First-principles data

formula & space group & case & theory & remark & E$_{f}$ [eV] \\
\hline
MoSi5C6 & P3m1 & neutral Si vacancy (site 1 of 5), 48-atom cell, from the pure elements & PBEsol & - & 7.11 \\
Mg$_{4}$Au$_{3}$Ge (magnesium gold germanide) & P4/mmm, no. 123 & neutral antisite magnesium on the gold sublattice (next to 6 Au and 8 Mg), 32-atom cell, μ$_{i}$ = μ$_{i}$(pure element) & PET-MAD-S 1.6 (machine-learned potential) & - & 0.92 \\
Y5CN4 & R-3m & neutral C interstitial, 30-atom cell, from the pure elements & r²SCAN+SOC & doubtful: it includes the strain energy of another functional's geometry & -1.46 \\
Sc3InHf2N6 & Pm & neutral Hf vacancy (site 2 of 2), 24-atom cell, from the pure elements & PBEsol & - & 4.38 \\
intermetallic Sr$_{2}$Ga$_{3}$ & Cmcm, no. 63 & neutral strontium vacancy (7-fold site), 50-site supercell, μ_Sr at the Sr-rich limit & r2SCAN & - & 2.46 \\
MgBe$_{2}$N$_{2}$ (magnesium beryllium nitride) & P$\bar{3}$m1, no. 164 & neutral magnesium vacancy, 45-atom cell, μ$_{i}$ = μ$_{i}$(pure element) & PET-OMat-S (machine-learned potential) & - & 3.96 \\
MnTa2F12 & - & neutral F vacancy (site 6 of 6) in a sheet, 30-atom cell, from the pure elements & r2SCAN & - & 5.70 \\
AgCuIn4 & Cccm & neutral In-on-Ag antisite, 36-atom cell, from the pure elements & PET-OMAD-S (machine-learned potential) & - & 0.51 \\
Cd$_{2}$Zn$_{4}$S$_{3}$Te$_{3}$ & P3m1, no. 156 & neutral sulfur vacancy (next to 4 Zn), 48-atom cell, μ$_{i}$ = μ$_{i}$(pure element) & LDA & doubtful: it includes the strain energy of another functional's geometry & 3.51 \\
Y2Pt2Bi & P4/mbm & neutral Pt-on-Y antisite, 30-atom cell, from the pure elements & SOGGA & doubtful: it includes the strain energy of another functional's geometry & 3.16 \\
intermetallic Ta$_{3}$W$_{2}$Fe & P4/mmm, no. 123 & neutral iron vacancy, 24-atom cell, μ$_{i}$ = μ$_{i}$(pure element) & r2SCAN & - & 2.31 \\
BaRh2Si9 & P-1 & neutral Rh vacancy (site 2 of 2), 48-atom cell, from the pure elements & LDA & doubtful: it includes the strain energy of another functional's geometry & 4.65 \\
intermetallic Nb$_{3}$Cu & P4/nmm, no. 129 & neutral copper vacancy, 32-site supercell, μ_Cu at the Cu-rich limit & PBEsol & - & 1.62 \\
ZrPtSe$_{2}$Te$_{2}$ & P3m1, no. 156 & neutral tellurium vacancy (site 4 of 4), 36-atom cell, μ$_{i}$ = μ$_{i}$(pure element) & rVV10 & - & 1.48 \\
Ti$_{3}$VC$_{2}$P$_{2}$ & P3m1, no. 156 & neutral antisite vanadium on the titanium sublattice (site 3 of 3), 32-atom cell, μ$_{i}$ = μ$_{i}$(pure element) & r2SCAN & - & 0.69 \\
intermetallic ScCoSn$_{4}$ & Fmmm, no. 69 & neutral tin vacancy (site 1 of 2), 24-atom cell, μ$_{i}$ = μ$_{i}$(pure element) & r2SCAN & - & 1.05 \\
TaMn4Zn & F-43m & neutral Zn-on-Ta antisite, 24-atom cell, from the pure elements & SCAN+rVV10 & doubtful: it includes the strain energy of another functional's geometry & 1.93 \\
AgAlSiTe$_{4}$ & I$\bar{4}$, no. 82 & neutral interstitial tellurium, 35-atom cell, μ$_{i}$ = μ$_{i}$(pure element) & r2SCAN & - & 2.21 \\
Si$_{13}$C & Imm2, no. 44 & neutral silicon vacancy (site 4 of 7), 28-site supercell, μ_C at the C-rich limit & r²SCAN+rVV10 & - & 3.56 \\
Ca$_{8}$N$_{4}$Se & I$\bar{4}$m2, no. 119 & neutral interstitial selenium, 26-atom cell, μ$_{i}$ = μ$_{i}$(pure element) & r²SCAN+D3(BJ) & doubtful: it includes the strain energy of another functional's geometry & -3.90 \\
La2Ag3Zn4In & P-4m2 & neutral La-on-Zn antisite (site 1 of 3), 30-atom cell, from the pure elements & HSE06 & doubtful: it includes the strain energy of another functional's geometry & 1.11 \\
ScPt6Al & P4/mmm & neutral Al-on-Sc antisite, 32-atom cell, from the pure elements & HSE06 & doubtful: it includes the strain energy of another functional's geometry & 1.68 \\
KNa$_{2}$Cu$_{3}$P$_{2}$ (potassium sodium copper phosphide) & R$\bar{3}$m, no. 166 & neutral phosphorus vacancy, 32-atom cell, μ$_{i}$ = μ$_{i}$(pure element) & r2SCAN & - & 3.37 \\
HfSn$_{2}$GeO$_{8}$ & Cm, no. 8 & neutral oxygen vacancy (site 7 of 8), 36-atom cell, μ$_{i}$ = μ$_{i}$(pure element) & HSE06 & - & 4.22 \\